{"compound": "CmO₂", "space_group": "No. 225", "system": "yttrium incorporated on the Cm sublattice, 1 of 8 replaced", "method": "LDA+U", "net spin magnetization integrated over the cell [μB]": 41, "largest local magnetic moment (spin contribution) [μB]": 6.018}
{"compound": "lanthanum platinum silicide La₂PtSi", "space_group": "No. 11", "method": "PET-OMAD-S (machine-learned potential)", "θ_D from the mean sound velocity [K]": 160.1}
{"compound": "In₄NP₂As", "space_group": "No. 6", "method": "BLYP+D3(BJ)", "calculated E_LUMO − E_HOMO [eV]": 0.000}
{"compound": "V₅W₃Pd₄ intermetallic", "space_group": "No. 107", "method": "DFT-HSE06", "atomic volume [A^3/atom]": 14.4}
{"compound": "MAX-phase Ti₂GaC", "system": "silver incorporated on the titanium sublattice, 1 of 16 replaced", "method": "HSEsol", "DOS within ~0.4 eV of E_F [states/eV per atom]": 0.361}
{"compound": "Co₂AgCu intermetallic", "space_group": "No. 139", "system": "(100) surface plane, film 7.1 angstroms in thickness", "method": "DFT-HSE06", "calculated energy band gap [eV]": 0.00}
{"compound": "2H-CdI₂", "system": "2D form, 2-layer stack", "method": "DFT (LDA)", "electron affinity χ [eV]": 3.99}
{"compound": "niobium nickel phosphide Nb₄NiP", "space_group": "No. 124", "system": "(101) surface plane, film 3.8 angstroms in thickness", "method": "DFT-HSE06", "remark": "doubtful: it includes the strain energy of another functional's geometry", "E_surf [J/m^2]": 2.24}
{"compound": "TaWAu intermetallic", "space_group": "No. 129", "method": "PET-OMAD-S (machine-learned potential)", "incompressibility [GPa]": 235}
{"compound": "C15 NbCr₂", "space_group": "No. 227", "system": "gold incorporated on the niobium sublattice, 1 of 8 replaced", "method": "optB88-vdW", "DOS within ~0.4 eV of E_F [states/eV per atom]": 1.057}
{"compound": "Ru₂NiCu₅ intermetallic", "space_group": "No. 156", "system": "(11-20) surface plane, film 3.9 angstroms in thickness", "method": "PET-OMat-S (machine-learned potential)", "E_surf [J/m^2]": 2.01}
{"compound": "Zn2SnGeN4", "space_group": "Pc", "method": "DFT-HSE06", "remark": "doubtful: it includes the strain energy of another functional's geometry", "enthalpy of mixing ΔH_mix from the Pna21 end members ZnGeN₂ and ZnSnN₂ [meV per atom]": 4.410}